Calculated properties

Task: estimate the PBE0-D3(BJ)//ωB97X-D3(BJ) result for the reactant complex of the gas-phase oxidative addition Ir(acac) + H2O → IrH(acac)(OH) (singlet; acac: acetylacetonate) (remark: not checked against measurements).
Answer: H(298 K) − ΣH(free reactants, 298 K) -105.2 kJ mol⁻¹

Q: What does ωB97M-V//ωB97X-D3(BJ) give for the reactant complex of the gas-phase reaction Hf(CH3)2Cp2 + SiF(OH)(OSiH3)2 → Hf(OSiF(OSiH3)2)(CH3)Cp2 + CH4 (singlet; second reactant: a molecular model of a silanol beside a fluoride; surface modeled: silica) (remark: not checked against measurements)?
A: The H(298 K) − ΣH(free reactants, 298 K) is -27.9 kJ mol⁻¹.

Q: What does PBE0-D3(BJ)//ωB97X-D3(BJ) give for the product complex of the gas-phase silylation Ni(CH2CHCH2)Cp + Si2H6 → Ni(SiH3)Cp + SiH3CH2CHCH2 (singlet) (remark: not checked against measurements)?
A: The H(298 K) − ΣH(free reactants, 298 K) is -63.5 kJ mol⁻¹.

Q: What does ωB97M-V//ωB97X-D3(BJ) give for the product complex of the gas-phase silylation IrCp(CO)2 + SiH4 → Ir(SiH3)(CO)2 + CpH (total electron spin 0) (remark: not checked against measurements)?
A: The H(298 K) − ΣH(free reactants, 298 K) is -30.2 kJ mol⁻¹.

Task: estimate the r2SCAN-D4//ωB97X-D3(BJ) result for an intermediate of the gas-phase ligand exchange TiCpCl3 + Al(CH3)3 → Ti(CH3)CpCl2 + Al(CH3)2Cl (spin singlet, original and newly formed bonds coexisting) (remark: not checked against measurements).
Answer: H(298 K) − ΣH(free reactants, 298 K) -1.0 kJ mol⁻¹

Q: What does r2SCAN-D4//ωB97X-D3(BJ) give for the initial complex of Ta(CH3)3Cl2 with BH3 on the gas-phase ligand-exchange pathway to TaH(CH3)2Cl2 + BH2CH3 (total electron spin 0) (remark: not checked against measurements)?
A: The H(298 K) − ΣH(free reactants, 298 K) is -63.7 kJ mol⁻¹.

Q: What does PBE0-D3(BJ)//ωB97X-D3(BJ) give for the product complex of the gas-phase protolysis Ru(EtCp)(dmpd) + HCl → Ru(EtCp)Cl + Hdmpd (singlet; Hdmpd: 2,4-dimethyl-1,3-pentadiene, dmpd: 2,4-dimethylpentadienyl) (remark: not checked against measurements)?
A: The H(298 K) − ΣH(free reactants, 298 K) is -62.4 kJ mol⁻¹.

Q: What does ωB97M-V//ωB97X-D3(BJ) give for the product complex of the gas-phase protolysis RuCp2 + CH3OH → Ru(CH3O)Cp + CpH (singlet) (remark: not checked against measurements)?
A: The H(298 K) − ΣH(free reactants, 298 K) is 151.6 kJ mol⁻¹.

Q: What does PBE0-D3(BJ)//ωB97X-D3(BJ) give for an intermediate of the gas-phase ligand exchange Rh(CH2CHCH2)(CO)2 + BH3 → RhH(CO)2 + BH2CH2CHCH2 (singlet, with both the old and the new bonds) (remark: not checked against measurements)?
A: The H(298 K) − ΣH(free reactants, 298 K) is -94.1 kJ mol⁻¹.

Task: estimate the PBE0-D3(BJ)//ωB97X-D3(BJ) result for the product complex of the gas-phase ligand exchange TiCl4 + Zn(C2H5)2 → Ti(C2H5)Cl3 + Zn(C2H5)Cl (singlet) (remark: not checked against measurements).
Answer: H(298 K) − ΣH(free reactants, 298 K) -65.8 kJ mol⁻¹

Task: estimate the PBE0-D3(BJ)//ωB97X-D3(BJ) result for the reactant complex of the gas-phase protolysis Ir(CH2CHCH2)(CO)3 + HCOOH → Ir(HCOO)(CO)3 + CH3CHCH2 (singlet) (remark: not checked against measurements).
Answer: H(298 K) − ΣH(free reactants, 298 K) -23.8 kJ mol⁻¹

Q: What does PBE0-D3(BJ)//ωB97X-D3(BJ) give for an intermediate of the gas-phase protolysis Ru(EtCp)(dmpd) + HCl → Ru(EtCp)Cl + Hdmpd (singlet, whose only reacting bonds are the old Ru-C and the new H-C; Hdmpd: 2,4-dimethyl-1,3-pentadiene, dmpd: 2,4-dimethylpentadienyl) (remark: not checked against measurements)?
A: The H(298 K) − ΣH(free reactants, 298 K) is 20.5 kJ mol⁻¹.

Task: estimate the r2SCAN-D4//ωB97X-D3(BJ) result for the product complex of the vapor-phase ligand redistribution NbF5 + AlCl3 → NbClF4 + AlCl2F (total electron spin 0) (remark: not checked against measurements).
Answer: H(298 K) − ΣH(free reactants, 298 K) -139.8 kJ mol⁻¹

Q: What does PW6B95-D3(BJ)//ωB97X-D3(BJ) give for the product complex of the gas-phase abstraction NbCl5 + SiH3 → NbCl4 + SiH3Cl (doublet) (remark: not checked against measurements)?
A: The H(298 K) − ΣH(free reactants, 298 K) is -193.0 kJ mol⁻¹.

Task: estimate the PBE0-D3(BJ)//ωB97X-D3(BJ) result for the entrance-channel complex of the gas-phase WCl5 + Si(OCH3)(OSiH3)3 → W(OSi(OSiH3)3)Cl4 + CH3Cl reaction (doublet; second reactant: a molecular model of a methoxy group; surface modeled: silica) (remark: not checked against measurements; strong spin-orbit coupling is left out).
Answer: H(298 K) − ΣH(free reactants, 298 K) -72.8 kJ mol⁻¹

Q: What does r2SCAN-D4//ωB97X-D3(BJ) give for the product complex of the vapor-phase ligand redistribution TiF4 + Zn(C2H5)2 → Ti(C2H5)F3 + Zn(C2H5)F (total electron spin 0) (remark: not checked against measurements)?
A: The H(298 K) − ΣH(free reactants, 298 K) is -28.3 kJ mol⁻¹.